First-principles data

formula	symmetry	functional	remark	energy of mixing from LaPt2Au and LaPt2Cu in the P4/mmm structure [meV/atom]
La3Pt6Cu2Au	C2/m	DFT (r2SCAN)	doubtful: the cell and its end members may not have kept one structure	3.143